Simulation summary

* W2Ag [Fmmm]: PET-OMAD-S (machine-learned potential) (remark: without LO-TO splitting) highest zone-center phonon 182 cm-1
* cubic AuF6P [Fm-3m]: SevenNet-l3i5 (machine-learned potential) (remark: without LO-TO splitting) highest zone-center phonon 747 cm-1
* rhombohedral BaP2Ti [R-3m]: rev-vdW-DF2 (remark: without LO-TO splitting) highest zone-center phonon 295 cm-1
* C40H60N2O6 [P-1], at 2 GPa: rVV10 (remark: without LO-TO splitting) highest zone-center phonon 3171 cm-1